compound & space group & case & functional & remark & result \\
\hline
SiO$_2$(101) (α-cristobalite, 4.9 single silanols/nm²) & - & band of the Si-O stretch of O bonded to Ru and Si (one mode per cell) at the reacting site before the step O-Ru(C5H5)* + HCOOH → O-Ru(O2CH)* + CpH (earlier: RuCp2 binds at O-H and loses Cp as CpH), 1.6 nm² cell & rev-vdW-DF2 & - & average length of the stretching bonds 1.605 Å \\
Nb-for-Zr substitution in amorphous Ru$_{50}$Zr$_{50}$ & - & mean over sites & RPBE on r2SCAN geometries & not checked against measurements; a learned potential made the glass; only 1 site gave a value & formation energy of the substitutional atom, bulk Nb and Zr references 0.66 eV \\
diamond-cubic Ge & Fd-3m & B on Ge's site next to N on Ge's site, net spin 0 μB at charge 0 and 1 μB at charge -1 & HISS & the pair isn't bound at some charges; such values missed their lab check & spectral width of the emission at T = 0 K (e⁻ capture, initial q = 0) 0.09 eV; emission FWHM at 0 K for hole capture in charge state -1 0.12 eV \\
CuAl$_2$(001) (θ phase, Al termination) with Sc on one top-plane Al site & - & - & BEEF-vdW on rescaled rev-vdW-DF2 geometries & the same calculation in rev-vdW-DF2 missed its lab check on pure metals; run without spin, though it may be magnetic & substitutional formation energy E$_{form}$ (Sc supplied by solid scandium, Al removed to solid aluminum) -0.74 eV; segregation energy relative to the equivalent site 4.7 Å below the surface (negative if this site is favored) 0.05 eV \\
gas-phase ligand transfer Rh(hfacac)(CO)$_2$ + AlH(CH$_3$)$_2$ -> RhH(CO)$_2$ + Al(hfacac)(CH$_3$)$_2$ & - & hfac: hexafluoroacetylacetonate & ωB97X-D3(BJ) & - & S(TS) − ΣS(isolated starting reactants) at 298 K and 1 bar for step 1 of 2 on the singlet path -183.8 J/(mol K); ZPE(TS) − ΣZPE(separated reactants) for step 1 of 2 on the singlet path 4.1 kJ mol⁻¹ \\
isolated Ag adatom on Mo(110) under 3% biaxial compressive strain & - & - & r2SCAN+rVV10 & not checked against measurements & adatom migration barrier for hopping in the most favourable direction 0.175 eV \\
alpha-quartz GeO$_2$ & P3$_1$21, #152 & aluminum replacing germanium, charge +1, spin 1, about C2 symmetry, nucleus: Ge with 4 O at 1.73 to 1.76 Å, 4.02 Å from the atom with the most spin, mean of 2 alike & PBEsol on HSE06 geometries & - & ⁷³Ge quadrupolar coupling constant -14.2 MHz; N↑ − N↓ in the atom's Voronoi cell -0.001 electrons \\
gas-phase oxidative addition Ru(C2H5)Cp(CO) + HBr → RuH(C2H5)CpBr(CO) & - & - & ωB97X-D3(BJ) & - & Hirshfeld stockholder charge of the first reactant's ruthenium atom 0.29 e; d(Br–H) of the reacting bond in the second reactant 1.42 Å; BO_Mayer(Br–H) of the reacting bond in reactant 2 0.99; net atomic charge of Br in the second reactant from Hirshfeld analysis -0.10 e \\
ferroelectric Pca2_1 Hf$_{0.5}$Zr$_{0.5}$O$_2$(001) film sandwiched between W(110) electrodes under short-circuit conditions & - & 8 cation planes thick, ordered alloy, bcc W strained to fit the film, abrupt single-domain model, polarization counted from cubic fluorite, with Nb in place of the metal of the electrode's first plane at its top interface, polarized away from the top interface & r2SCAN+rVV10 & not checked against measurements & bulk-normalized out-of-plane polarization at the film's midplane 114 % \\
CuI & F-43m, #216 & in tension along [100], other stresses relaxed & r2SCAN & - & length of the most stretched Cu–I bond at 12.5% tensile strain 2.644 Å; length of the most stretched Cu–I bond at 15% tensile strain 2.656 Å; length of the most stretched Cu–I bond at 17.5% tensile strain 2.671 Å; length of the most stretched Cu–I bond at 20% tensile strain 2.685 Å; length of the most stretched Cu–I bond at 22.5% tensile strain 2.702 Å; length of the most stretched Cu–I bond at 25% tensile strain 2.720 Å \\
cubic Y2O3 & Ia-3 & Al on Y's site next to N on O's site, charge +3, C1 symmetry, local vibrational mode: the highest of 6 & r2SCAN & its lab check passed, but had no case like this & ω$_{harm}$ 900 cm⁻¹; ν̃_harm (¹⁴N → ¹⁵N at the defect's N) 881 cm⁻¹ \\
hexagonal La$_2$O$_3$ & - & silicon replacing lanthanum, net spin 0 μB at charge +1 and 1 μB at charge 0 & HISS & one charge is never the lowest (negative U); depends on the cell's size; from an extrapolated curve; such values missed their lab check & relaxation energy in charge state 0, from the equilibrium geometry of charge state +1 0.95 eV; S (q = 0, from the q = +1 geometry) 30 \\
pristine surface of amorphous Al$_2$O$_3$ & - & surface O atom (bonded to 2 Al, and to In of the adsorbate; 0.2 Å below the adsorbate-free surface's top heavy atom) beside reacted InMe3 (split into C2H6In (on O) and CH3 (on Al)), coverage 0.90 per nm² & r2SCAN ΔSCF on r2SCAN+rVV10 geometries & its lab check passed, but had no case like this; one small patch, and a learned potential made the glass; other products may be lower & O 1s core ionization energy (relative to the vacuum level of the surface with no adsorbate, calibrated using one experimental peak) 536.46 eV; O 1s binding energy shift relative to the substrate peak -0.41 eV; initial-state O 1s chemical shift referenced to the substrate signal -0.16 eV; O 1s final-state shift vs. the substrate line -0.25 eV \\
cubic diamond (C) & - & interstitial carbon complexed with a hydrogen interstitial defect, charge 0, Cs symmetry, local vibrational mode: the highest of 7, mainly a stretch of C-H & PBEsol at r2SCAN's lattice & - & ω$_{harm}$ 3647 cm⁻¹ \\
zincblende SiGe & F-43m, #216 & antimony replacing silicon complexed with a vacancy on the silicon sublattice, an ordered alloy, net spin 1 μB at charge 0 and 2 μB at charge -1 & HISS & the same atoms are lower as another defect; the spin is unsure & mass-weighted lattice relaxation ΔQ between the 0 and -1 charge states 4.26 amu^½ Å; largest shift in atomic position between the relaxed 0 and -1 charge states 0.24 Å \\
Al & Fm-3m, #225 & helium diffusing interstitially & PBEsol + harmonic transition-state theory on rescaled r2SCAN geometries and vibrations & not checked against measurements; rough, as the barrier is comparable to kT; most of the impurity would be trapped at vacancies, so a measured diffusivity would be lower & log₁₀[D(100 °C)/(m² s⁻¹)] -8.1; log₁₀[D(400 °C)/(m² s⁻¹)] -7.2; log₁₀[D(800 °C)/(m² s⁻¹)] -6.9; apparent activation energy of the diffusion coefficient at 400 °C 0.13 eV; base-10 logarithm of the Arrhenius prefactor for diffusion in m²/s at 400 °C -6.3 \\